| Formula | Symmetry | Case | Functional | Remark | Result |
|---|---|---|---|---|---|
| Li3BaTa4O12 | Im-3 | neutral Ta antisite on the Li site, 40-atom supercell, elemental reference states | SevenNet-l3i5 (machine-learned potential) | - | formation energy 3.99 eV |
| nickel(II) metavanadate | Amm2 | - | PBEsol+U | - | largest spin moment on one atom 1.711 μB |
| MgCo4Ge6 | I-42m | (001) surface, 12.9 Å film | PET-OMat-S (machine-learned potential) | - | surface energy 1.25 J/m2 |
| CaNb2IrPt | Fmm2 | - | PBEsol+DMFT | - | largest lasting moment of a d shell in the paramagnet 0.111 μB; largest instantaneous moment of a d shell 1.755 μB; mass enhancement of the quasiparticles 1.088 |
| Sn3Ge7Si2 | Cm | neutral Ge vacancy (site 2 of 7), 36-atom supercell, elemental reference states | SevenNet-0 (machine-learned potential) | - | formation energy 0.54 eV |
| PaO2 | Fm-3m | - | MS-PBEl | doubtful: it includes the strain energy of another functional's geometry | formation energy -3.41 eV/atom |
| Ag8In3 | C2/m | - | GGA-PBEsol | - | volume 17.9 Å³/atom |
| RhCo3Al4 | P4/mmm | - | r²SCAN | doubtful: the cells may be in different spin or electronic states, so their differences needn't come from the stated change | density of states within about 0.4 eV of the Fermi level 0.425 states/eV per atom |